* rutile SnO2, defect pair of a fluorine atom occupying an oxygen lattice site and an oxygen-site vacancy, charge +1, atom: F with 3 Sn at 2.07 to 2.27 Å, part of the defect: HSE06 ΔSCF on r2SCAN geometries (remark: such values missed their lab check, which had only other elements) F 1s XPS chemical shift vs. F on the O site (q = +1) -0.67 eV
* bare, unpassivated amorphous InGaZnO4, F atom (bonded to Si) of intact adsorbed SiF4, 0.86 nm⁻² coverage: HSE06 ΔSCF on r2SCAN+rVV10 geometries (remark: not checked against measurements; one small patch, and a learned potential made the glass) ΔE_B(F 1s) relative to Si-bonded F in SiF4 gas -3.63 eV
* Si(111)–CH3 (one Si–CH3 bond on each surface Si), F atom (in BF2; bonded to B; one of 2 alike) of reacted BF3 (split into CH3BF2 (with CH3 from the slab, with no bond to the surface) and F (on Si)), 0.87 nm⁻² coverage: PBEsol ΔSCF on r2SCAN+rVV10 geometries (remark: not checked against measurements; other products may be lower) ΔE_B(F 1s) relative to B-bonded F in BF3 gas -3.00 eV
* bare TiN(100) surface, F atom (bonded to Ti of the surface; one of 2 alike) of reacted F2 (split into 2 × F (on Ti)), 0.86 nm⁻² coverage: r2SCAN ΔSCF on r2SCAN+rVV10 geometries (remark: not checked against measurements; other products may be lower) F 1s BE shift vs. F bound to F in F2(g), with the adsorbate-free surface's work function added -10.15 eV, initial-state component of the F 1s binding-energy shift with respect to F bonded to one other F in the free F2 molecule (vacuum-referenced by adding the adsorbate-free surface's work function) -5.75 eV, final-state contribution to the F 1s core-level shift relative to F bonded to F in gas-phase F2 after adding the work function of the adsorbate-free surface -4.40 eV
* α-cristobalite SiO2 (101) with a trimethylsiloxy grafting density of 2.4 nm⁻² and a surface OH density of 2.4 nm⁻², F atom (bonded to C of the surface; accepting an H bond from O) of reacted XeF2 (split into Xe (with no bond to the surface), F (on Si) and CH3F (with CH3 from the slab, with no bond to the surface)), 0.61 nm⁻² coverage: r2SCAN ΔSCF on r2SCAN+rVV10 geometries (remark: not checked against measurements; one of several forms of this termination; other products may be lower) ΔE_B(F 1s) relative to Xe-bonded F in XeF2 gas 0.29 eV, F 1s initial-state shift vs. Xe-bound F in XeF2(g) 0.08 eV, final-state contribution to the F 1s core-level shift relative to F bonded to Xe in gas-phase XeF2 0.21 eV
* hydroxylated α-Al2O3(0001) surface with 15.3 bridging OH groups per nm², F atom (in F5Mo; bonded to Mo) of the adsorbed product of the step O-H* + MoF6 → O-MoF5* + HF, 0.73 nm⁻² coverage: HSE06 ΔSCF on r2SCAN+rVV10 geometries (remark: not checked against measurements; the product may have lower forms; less sure, as electrons probably drifted into a level that the hole pulls down; a charge-transfer final state, so the main line may lie higher) ΔE_B(F 1s) relative to Mo-bonded F in MoF6 gas -4.42 eV
* NH2/NH-terminated β-Si3N4(0001) with 6.0 NH2 nm⁻² and 6.0 NH nm⁻², F atom (bonded to Si; F-Si 1.59 Å; one of 2 alike) of intact adsorbed SiF4, 0.67 nm⁻² coverage: HSE06 ΔSCF on r2SCAN+rVV10 geometries (remark: not checked against measurements) ΔE_B(F 1s) relative to Si-bonded F in SiF4 gas -4.15 eV
* (0001) face of ruthenium with 25% of its hcp hollows filled by oxygen in a 2×2 superstructure, F atom (bonded to C; one of 3 alike) of intact adsorbed CF3COOH, 0.99 nm⁻² coverage: RPBE ΔSCF on r2SCAN+rVV10 geometries (remark: not checked against measurements; a charge-transfer final state, so the main line may lie higher) F 1s binding energy shift relative to F bonded to C in gas-phase CF3COOH (work function of the adsorbate-free surface added) -1.38 eV
* bare AlN(10-10) surface, F atom (in F3S; bonded to S; one of 3 alike) of reacted SF6 (split into F3S (on N) and 3 × F (on Al)), 1.08 nm⁻² coverage: r2SCAN ΔSCF on r2SCAN+rVV10 geometries (remark: not checked against measurements; other products may be lower; less sure, as electrons probably drifted into a level that the hole pulls down) ΔE_B(F 1s) relative to S-bonded F in SF6 gas -0.60 eV, final-state contribution to the F 1s core-level shift relative to F bonded to S in gas-phase SF6 -2.37 eV
* half-monolayer (2×1) phase of O in triply coordinated sites on Mo(110), F atom (bonded to Si; F-Si 1.57 Å; one of 2 alike) of intact adsorbed SiF4, 0.89 nm⁻² coverage: r2SCAN ΔSCF on r2SCAN+rVV10 geometries (remark: not checked against measurements; partly dissociated, with a bond stretched by over 18%; at best metastable, as a reacted form is lower) F 1s binding energy shift relative to F bonded to Si in gas-phase SiF4 (work function of the adsorbate-free surface added) -3.30 eV, initial-state term of ΔE_B(F 1s) relative to F attached to Si in SiF4 gas, after adding the work function Φ of the adsorbate-free surface -1.32 eV, screening term in ΔE_B(F 1s) relative to Si-bound F in SiF4(g), with the adsorbate-free work function φ added to the Fermi-referenced E_B -1.98 eV
* m-HfO2, defect pair of the fluorine interstitial and the hydrogen interstitial, charge 0, atom: F with 3 Hf at 2.11 to 2.46 Å and 6 O at 2.24 to 2.57 Å, part of the defect: r2SCAN ΔSCF (remark: such values missed their lab check, which had only other elements) F 1s XPS chemical shift vs. F on the O site (q = +1) -1.86 eV, initial-state component of the F 1s XPS chemical shift, referenced to fluorine substituting for oxygen in the +1 charge state -1.74 eV, final-state component of the F 1s CLS (vs. F_O with q = +1) -0.12 eV
* pristine C54 TiSi2(001), F atom (bonded to Mo) of intact adsorbed MoF6, 0.64 nm⁻² coverage: PBEsol ΔSCF on r2SCAN+rVV10 geometries (remark: not checked against measurements; the thin slab distorts; the surface is metastable, as it has a lower form; partly dissociated, with a bond stretched by over 18%; at best metastable, as a reacted form is lower; a bond of the surface opens) F 1s binding energy shift relative to F bonded to Mo in gas-phase MoF6 (work function of the adsorbate-free surface added) -5.57 eV
* Ir(111), with a quarter layer of O in fcc hollows (2×2), F atom (in CF; bonded to C) of reacted CF2 (split into CF (on Ir and O) and F (on Ir)), coverage 0.98 per nm²: PBEsol ΔSCF on r2SCAN+rVV10 geometries (remark: not checked against measurements; other products may be lower) F 1s binding energy shift relative to F bonded to C in gas-phase CF2 (work function of the adsorbate-free surface added) -3.72 eV
* bare anatase TiO2(101), F atom (in C5HF6O2; bonded to C; one of 6 alike) of reacted hexafluoroacetylacetone (enol) (split into C5HF6O2 (on Ti) and H (on O)), coverage 0.86 per nm²: PBEsol ΔSCF on r2SCAN+rVV10 geometries (remark: not checked against measurements; other products may be lower) F 1s BE shift (ref. C-bonded F in Hhfac gas, 1.35 Å from its non-H neighbor) -1.03 eV
* bare RuAl(110) surface, F atom (bonded to Al of the surface; one of 2 alike) of reacted ClF3 (split into Cl (on Al and Ru), F (on Al and Ru) and 2 × F (on Al)), 1.00 nm⁻² coverage: PBEsol ΔSCF on r2SCAN+rVV10 geometries (remark: not checked against measurements; other products may be lower) shift in fluorine 1s binding energy, referred to the vacuum level by adding the adsorbate-free surface's work function, from the average for nonequivalent Cl-bonded F atoms in ClF3 vapor -4.22 eV